First-principles data

Task: estimate the PBE result for LiMg2Ga (Fm-3m) (remark: doubtful: the k-mesh, or the interpolation on it, may be too coarse).
Answer: density of states N(E) averaged over approximately E_F ± 0.4 eV 0.208 states/eV per atom

Q: What does r2SCAN give for a neutral nitrogen-site vacancy (site 1 of 3) in ZrTiNbN3 (Imm2) (supercell size: 30 atoms)?
A: The density of states N(E) averaged over approximately E_F ± 0.4 eV is 0.401 states/eV per atom.